orthorhombic PbHgSe (Cmme), wavelength: 633, thickness: 10 by r²SCAN → b* color value (+ yellow, − blue) -8, chroma C* 8, planar-surface α_s 50 %, light transmittance τ_v of a layer of thickness 10 nm under daylight illumination 17 %, bandwidth of hyperbolic dispersion 0.00 eV, variation of reflectance R with polarisation at 633 nm 7 points
tetragonal MgCd3Se4 (I-42m) by AMSET without the carriers' screening of phonons (r2SCAN's bands fitted to HSE06's, with spin-orbit coupling) → electron mobility at 600 K (AMSET) 102 cm²/Vs, peak n-type thermoelectric power factor S²σ at 600 K from AMSET 3.5 μW/(cm K²), thermoelectric power from AMSET for 10¹⁹ electrons/cm³ at 600 K -164 uV/K, peak n-type ZT at 600 K with an assumed lattice thermal conductivity 0.18, μ_e (AMSET, 600 K, second-best axis) 100 cm²/Vs, Fröhlich scattering rate for electrons in the pristine material at 600 K 101.4 per ps
tetragonal RbCaAs (P4/nmm) by r2SCAN+rVV10 → formation energy -1.04 eV atom⁻¹
monoclinic LiPrO2 (P2_1/c) by r²SCAN → lattice thermal conductivity along the most conductive direction at room temperature (BTE, r2SCAN) 3.55 W m⁻¹ K⁻¹
AgZnInSe3 (Cm) by HSE06 → calculated minimum direct energy gap 0.95 eV
triclinic Nb2Te4O13 (P-1) by r²SCAN → D_calc 5.37 g cm⁻³, energy relative to competing phases -13 meV atom⁻¹, E_coh 4.84 eV atom⁻¹
orthorhombic HgGaON (Pca2_1) by r²SCAN → EPC constant λ at an n-type doping level of 0.05 electrons/atom (r2SCAN) 0.453, logarithmic moment ω_log of the r2SCAN Eliashberg spectral function at a doping level of 0.05 e⁻/atom 12.8 meV, superconducting critical temperature T_c at an electron doping of 0.05 per atom (anisotropic theory, r2SCAN) 0.9 K, SC transition temperature (r2SCAN, electron-doped, 0.05 e⁻/atom) 0.9 K
NaCuSe2 (Pnnm) by r2SCAN+rVV10 → lattice thermal conductivity along the most conductive direction at room temperature (BTE, r2SCAN) 7.44 W m⁻¹ K⁻¹
Zr3SbN (Cmcm) by r²SCAN → bulk resistivity at room temperature 58.5 μΩ-cm
tetragonal Cu2InGaSe4 (I-42m) by HSE06 → calculated VBM–CBM gap 0.83 eV
stannite-type CuZn2InS4(102) surface by r2SCAN+rVV10 → surface formation energy 0.71 J/m²
orthorhombic Cu4TeS3 (Pmn2_1) by r²SCAN → modulus of elasticity in shear 17 GPa, Young's modulus (Y) 47 GPa